Calculated properties

With r2SCAN, we obtain for hexagonal SrYPt2As2 (space group P63/mmc) a Tc with μ* = 0.10 of 0.65 K and a Tc with μ* = 0.16 of 0.12 K.
With r2SCAN, we obtain for monoclinic Ta3SBr7 (space group Cm) (remark: signs depend on the cell's orientation) a frequency-doubling coefficient d33 of 66.2 pm/V, a frequency-doubling coefficient d31 of -13.1 pm/V, a frequency-doubling coefficient d11 of -11.0 pm/V, a frequency-doubling coefficient d13 of -6.09 pm/V, a frequency-doubling coefficient d12 of -3.38 pm/V and a frequency-doubling coefficient d32 of 0.44 pm/V.
Calculations on triclinic ZnGa2Te2Se2 (space group P1) with r²SCAN+rVV10 yield a specific heat cv at 298 K of 0.269 kJ/(kg K).
Calculations on holes in SrTi(PO4)2 (space group C2/c) with HSE06 with spin–orbit coupling yield a Seebeck coefficient (1e+18 cm⁻³ doping, 300 K) of 751 μV K⁻¹, a Seebeck coefficient (1e+19 cm⁻³ doping, 300 K) of 553 μV K⁻¹, a Seebeck coefficient (1e+20 cm⁻³ doping, 300 K) of 356 μV K⁻¹ and a Seebeck coefficient (1e+21 cm⁻³ doping, 300 K) of 167 μV K⁻¹.
In experiments on Pb3(AsO4)2 (P21/c), the density is 7.8 g/cm³ and the formation enthalpy is -1780.2 kJ/mol (298 K). Calculations on Pb3(AsO4)2 (space group P21/c) with r2SCAN yield a formation energy relative to the convex hull of 0.0 meV per atom, a cohesive energy Ec of 4.29 eV per atom, a density of 7.46 g/cm3 and a formation energy E_f calculated with spin–orbit coupling (SOC) of -1.373 eV per atom.
Calculations on rhombohedral BiScIn2O6 (space group R3) with r2SCAN yield an elastic stiffness C11 of 264 GPa, an elastic stiffness C12 of 148 GPa, an elastic stiffness C13 of 111 GPa, an elastic stiffness C33 of 188 GPa, an elastic stiffness C44 of 59.7 GPa and an elastic stiffness C14 of 3.8 GPa.
In experiments on KReO4 (I41/a), the refractive index is 1.643 (tetragonal, at 589 nm). With HSE06, we obtain for scheelite-type KReO4 a high-frequency dielectric constant of 2.59, a refractive index n of 1.61, a Δn of 0.037, a sub-bandgap reflectance of 0.055 and an electronic polarizability αe of 8.39 Å³ per formula unit.
Calculations on orthorhombic AgCd2GaS4 (space group Pmn21) with r2SCAN yield a F_vib including zero-point energy at 50 K of 33 meV per atom, a F_vib including zero-point energy at 100 K of 27 meV per atom, a F_vib including zero-point energy at 200 K of 6 meV per atom, a F_vib including zero-point energy at 298 K of -26 meV per atom, a F_vib including zero-point energy at 600 K of -166 meV per atom and a F_vib including zero-point energy at 1000 K of -410 meV per atom.
With r²SCAN+rVV10, we obtain for AgGaTe2 (space group P-4m2) (at 300 K) a median MFP of heat-carrying phonons of 16 nm, a κ-weighted median phonon speed of 1.5 km s⁻¹ and a median phonon lifetime (heat-carrying modes) of 11 ps.
With r²SCAN with spin–orbit coupling, we obtain for p-type carriers in orthorhombic Bi2WO6 (space group Cmc21) a Seebeck coefficient (1e+18 cm⁻³ doping, 600 K) of 806 μV K⁻¹, a Seebeck coefficient (1e+19 cm⁻³ doping, 600 K) of 608 μV K⁻¹, a Seebeck coefficient (1e+20 cm⁻³ doping, 600 K) of 410 μV K⁻¹ and a Seebeck coefficient (1e+21 cm⁻³ doping, 600 K) of 220 μV K⁻¹.
Calculations on monoclinic SrBiO3 with r2SCAN yield a temperature coefficient of the band gap at 300 K of -0.37 meV/K, an energy gap shift due to zero-point motion of -260 meV, a total bandgap shift (zero-point + thermal) at 300 K of -304 meV, a change in band gap from 0 to 300 K of -44 meV and an average electronic dielectric constant of 7.00.
As measured, Na2TeO4 (phase not stated) has a formation enthalpy of -313 kcal/mol (298 K). Calculations on orthorhombic Na2TeO4 (space group Pbcn) with r2SCAN yield a ΔEf of -1.55 eV per atom.
With r2SCAN, we obtain for MgTeO4 (space group Cmmm) an rms vibrational amplitude of Mg in the a direction at 298 K of 0.066 Å, an RMS atomic displacement (Mg, b axis, 298 K) of 0.085 Å, a r.m.s. amplitude of thermal vibration of Mg along the c-axis at T = 298 K of 0.061 Å, an rms vibrational amplitude of Te in the a direction at 298 K of 0.048 Å, an RMS atomic displacement (Te, b axis, 298 K) of 0.065 Å and a r.m.s. amplitude of thermal vibration of Te along the c-axis at T = 298 K of 0.044 Å.
Calculations on electrons as charge carriers in cubic FeTiTe (space group F-43m) with r²SCAN with spin–orbit coupling (remark: The undoped crystal's own electrons and holes change the coefficient by 10 μV/K or more up to 10¹⁸ per cm³ at 900 K, and the second set's often at heavier doping and lower temperature too. Those values hang on the gap, and on giving electrons and holes the same relaxation time. r2SCAN usually makes a gap too narrow) yield a Seebeck coefficient (1e+18 cm⁻³ doping, 300 K) of -547 μV K⁻¹, a Seebeck coefficient (1e+19 cm⁻³ doping, 300 K) of -350 μV K⁻¹, a Seebeck coefficient (1e+20 cm⁻³ doping, 300 K) of -167 μV K⁻¹ and a Seebeck coefficient (1e+21 cm⁻³ doping, 300 K) of -56 μV K⁻¹.
With r²SCAN with spin–orbit coupling, we obtain for p-type carriers in monoclinic K2Cu2ThS4 (space group C2/m) (remark: The undoped crystal's own electrons and holes change the coefficient by 10 μV/K or more up to 10¹⁸ per cm³ at 900 K, and the second set's often at heavier doping and lower temperature too. Those values hang on the gap, and on giving electrons and holes the same relaxation time. r2SCAN usually makes a gap too narrow. HSE06 gives these bands a gap of 1.95 eV) a Seebeck coefficient (1e+18 cm⁻³ doping, 300 K) of 622 μV K⁻¹, a Seebeck coefficient (1e+19 cm⁻³ doping, 300 K) of 424 μV K⁻¹, a Seebeck coefficient (1e+20 cm⁻³ doping, 300 K) of 228 μV K⁻¹ and a Seebeck coefficient (1e+21 cm⁻³ doping, 300 K) of 53 μV K⁻¹.
With r2SCAN, we obtain for orthorhombic perovskite BaTiO3 a conduction band edge slope dE_c/dT at 300 K with fixed lattice parameters of 0.00 meV/K, a CBM ZPR (fixed lattice) of -176 meV and a fixed-lattice ΔE_CBM(300 K) of -162 meV.